DFT results

MnNi4Be3 (P4/mmm) | DFT (r2SCAN) | calculated band gap: 0.0 eV
Ge4Re3Te3 (Im-3m) | r2SCAN+rVV10 | bulk modulus B: 145 GPa
Mg2Hf6CN7 (Fm-3m) | DFT (r2SCAN) | crystal density: 11.18 g/cm³ | formation energy with respect to competing phases: -5 meV per atom | E_coh: 6.91 eV per atom | DOS at the Fermi level: 0.10 per eV per atom
FeAl2O4 (I41/amd) | r2SCAN+U | net magnetization: 0.0 μB/atom
MgP2 (P41212) | r2SCAN+rVV10 | pressure coefficient of the mean refractive index: 7.86 10⁻³ per GPa | maximum stress-optic constant C: 27.36 per TPa | max. AOFM for longitudinal acoustic waves: 6.30 10⁻¹⁵ s³/kg | maximum Brillouin figure of merit n⁷p²/(ρv): 655 10⁻⁹ m² s/kg
Ta2WMo3 (Amm2) | DFT (r2SCAN) | net magnetization: 0.0 μB/atom
ZrBr2 (P63/mmc) | hybrid DFT (HSE06) | calculated band gap: 1.1 eV
AlBO3 (C2/m), temperature: 300 | DFT (r2SCAN) | maximum directional lattice thermal conductivity at 300 K from the Boltzmann transport equation with r2SCAN: 56.27 W/mK | isotopically pure average lattice thermal conductivity at 300 K (r2SCAN, BTE): 45.36 W/mK | four-phonon scattering rate of heat-carrying phonons normalized to their total rate at 300 K (Boltzmann equation, r2SCAN functional): 4.0 % | Λ_50 at 300 K (phonon BTE, r2SCAN): 66.0 nm | κ_lat along the a axis at 300 K from the phonon Boltzmann equation in r2SCAN: 24.32 W/mK | lattice thermal cond. κ_latt ∥ b (T = 300 K, r2SCAN, Boltzmann eq.): 56.27 W/mK
V2SiO5 (Fddd), temperature: 600 | hybrid DFT (HSE06) | τ_4ph⁻¹/τ_tot⁻¹ for heat-carrying phonons at T = 600 K (HSE06, Boltzmann equation): 10.9 % | mean free path above which phonons carry half of the heat at 600 K (Boltzmann transport, HSE06): 9.5 nm
Bi2O(SeO4)2 (C2/m), (10-1) surface | DFT (r2SCAN) | E_surf: 0.3 J m-2
K3V5O14 (P-1), temperature: 300 | Boltzmann equation in r2SCAN+rVV10 | r²SCAN+rVV10 κ_l,avg at T = 300 K: 0.61 W/mK | lattice thermal conductivity along the least conductive direction at 300 K (BTE, r2SCAN): 0.50 W/mK | r2SCAN Boltzmann-transport lattice thermal conductivity anisotropy (highest/lowest direction) at 300 K: 1.46 | ⟨Γ/ω⟩ (phonon BTE, r2SCAN, 300 K): 5.22 % | Wigner coherence term as a fraction of the total lattice thermal conductivity at 300 K (r2SCAN, Boltzmann transport): 44.18 %
In2Ga4O9 (P-3c1) | DFT (r2SCAN) | maximum directional lattice thermal conductivity at 300 K from the Boltzmann transport equation with r2SCAN: 8.68 W/mK